| Formula | Space group | Case | Theory | Remark | Result |
|---|---|---|---|---|---|
| CoSi (cobalt monosilicide) | P213 | hydrogen trapped by the cobalt vacancy | r2SCAN+rVV10 on rescaled r2SCAN geometries | not checked against measurements | log10 of the vacancies per host atom needed to trap half of the H (100 °C) -4.3; log10 of the vacancies per host atom needed to trap half of the H (400 °C) -2.8; log10 of the vacancies per host atom needed to trap half of the H (800 °C) -2.1 |
| reaction Sc(acac)3(g) + SiH4(g) → ScSi(s) + 9/2 C2H2(g) + 6 CO(g) + 8 H2(g) | - | acac: acetylacetonate | r2SCAN+rVV10//rev-vdW-DF2 | this method missed its lab check, putting depositions too far uphill | electronic reaction energy 26.69 eV; reaction free energy with each gas at 1 bar (200 °C) 13.17 eV; reaction free energy with each gas at 1 bar (300 °C) 10.80 eV; reaction free energy with each gas at 1 bar (400 °C) 8.42 eV |
| germanium-I | - | interstitial manganese (Mn(i)), at the measured lattice, charge +1, spin 2, about C3v symmetry | r2SCAN on HSE06 geometries | - | net spin on all the Ge atoms 0.17 electrons; net spin on all the Mn atoms 3.83 electrons |
| ZnInGaO4 (IGZO) | R3m | zinc-site titanium (Ti(Zn)), ordered model, charge +2, no free-carrier scattering, 1e20 defects/cm³ | HSE06 (partly with r2SCAN force constants) + T-matrix and Boltzmann transport | the same calculation in r2SCAN missed its lab check on dopants that give free carriers; the real, disordered material conducts heat much less well | mean phonon-defect scattering rate from the mass change alone (1.5 THz) 0.035 ns⁻¹ |
| the reaction AlH2(Cp)* → AlH2* + (Cp)* on Al-terminated Ni2Al3(10-11) | - | - | RPBE//rev-vdW-DF2 | this method puts whole depositions too far uphill; an adsorbate's ring lies on the surface, and has nearly left its metal | reaction energy (each species adsorbed separately) -0.67 eV |
| monoclinic (P21/c) ZrO2 with Mg on 6.25% of the cation sites and compensating vacancies on 3.12% of the O sites | - | clamped to the polar phase's (001) plane at +2% biaxial strain, in its own lowest orientation, one quasi-random Zr30Mg2O62 cell | r2SCAN | not checked against measurements | energy relative to the polar Pca21 film -82.6 meV per formula unit |
| bare (001) surface of monoclinic HfO2 | - | Cl atom (bonded to O of the surface) of reacted Cl2 (split into Cl (on Hf) and Cl (on O)), coverage 0.95 per nm² | r2SCAN on r2SCAN+rVV10 geometries | the surface is metastable, as it has a lower form; other products may be lower | Bader charge of Cl (ground state) 0.17 e |
| reaction Al(CH3CH(CH2)CH3)I2* → Al(CH3CH(CH2)CH3)I* + I* on Al-terminated D023-ZrAl3(110) | - | - | r2SCAN+rVV10//rev-vdW-DF2 | the same calculation in rev-vdW-DF2 missed its lab check; no saddle was found on the path; a reactant or product has no intact minimum | energy of the proposed path's top relative to the gas-phase reactant -2.35 eV |
| CH3 adsorbed on Si-terminated C54-TiSi2(111) precovered with 17.6 Ti per nm² | - | 1.36 nm² cell | rev-vdW-DF2 | this method missed its lab check on clean surfaces; the program warned about an electronic state | adsorption energy (negative if bound) -2.83 eV; change in adsorption energy from the clean surface (positive if weaker) -0.65 eV |
| β-Si3N4(0001) with 6.0 NH2 and 6.0 NH per nm² | - | band of the rock of NH2 bonded to Si (one mode per cell) at the reacting site after the step N-H* + HfCl4 → N-HfCl3* + HCl, 1.5 nm² cell | PBEsol | such values missed their lab check in r2SCAN+rVV10; the product may have lower forms; less sure, as it couples to atoms that were held | harmonic wavenumber 796 cm-1 |
| the reactant complex of the gas-phase abstraction W(CH3)6 + NH2 → W(CH2)(CH3)5 + NH3 | - | doublet | ωB97X-D3(BJ) | - | entropy at 298 K and 1 bar relative to the separated reactants -164.5 J/(mol K); W-N distance (additional bond between the two reactants) 2.10 Å; W-N Mayer bond order (additional bond between the two reactants) 0.75; total Hirshfeld charge on the first reactant's atoms -0.11 e; net spin population on the first reactant's atoms 0.38 |
| C-type (bixbyite) In2O3(111) without adsorbates | - | F atom (bonded to 2 In of the surface; F-surface In 2.20 to 2.24 Å; one of 2 alike) of reacted NF3 (split into NO (with O from the slab, on O) and 3 × F (on In)), coverage 0.56 per nm² | r2SCAN ΔSCF on r2SCAN+rVV10 geometries | not checked against measurements; other products may be lower | core-level F 1s binding-energy shift (relative to F bonded to N in gaseous NF3) -5.86 eV; initial-state part of the F 1s shift (relative to F bonded to N in gaseous NF3) -3.69 eV; final-state (screening) part of the F 1s shift (relative to F bonded to N in gaseous NF3) -2.17 eV |